DFT results

Calculations on monoclinic SiGeS4 in P21 with DFT-r2SCAN yield a directionally averaged hole effective mass (harmonic mean) of 1.552 m_e. Calculations on tetragonal NbZrAs in I4/mmm (+1.6% biaxial strain in the (001) plane) with DFT-r2SCAN yield a volume per atom of 18.9 A^3/atom. Calculations on cubic calcium metasilicate perovskite in Pm-3m with DFT-PBEsol yield a lowest optical phonon frequency at Γ (imaginary shown as negative) of 220.2 cm⁻¹, a mean clamped-ion dielectric constant of 3.829, a long-wavelength index of refraction (isotropic average) of 1.957 and a signed birefringence (nε − nω) of 0.000. When CaSiO3 (wollastonite, triclinic, P-1) is measured, the refractive index is 1.63 (at 589 nm, mean index) and the size of the birefringence is 0.014 (at 589 nm, natural mineral). With DFT-PBEsol, we obtain for Ga4Sn in C2/m a ΔHf of 0.04 eV per atom. Calculations on tetragonal CdPt2Sc in I-4m2 with DFT-HSE06 yield a ΔHf of -0.97 eV per atom. Calculations on hexagonal AsTeF in P63mc with DFT-r2SCAN yield a ΔHf of -0.82 eV per atom. Calculations on rhombohedral SmKTe2 in R-3m with PBEsol+SOC yield a DOS near EF (about ±0.2 eV) of 2.293 states/eV per atom, a maximum atom-resolved spin moment of 5.244 Bohr magnetons and a max. abs. orbital moment on a single atom of 2.006 Bohr magnetons. With DFT-PBEsol, we obtain for monoclinic Zn3Hg3S4Te2 in Cm a Debye characteristic temperature from elastic data of 199.7 K.